Calculated properties

* MoReFeB2 in Cmmm: DFT (r2SCAN) magnetic moment per atom 0.00 μB per atom
* ScPtC in P42/mmc: DFT (r2SCAN) average volume per atom 15.1 Å³/atom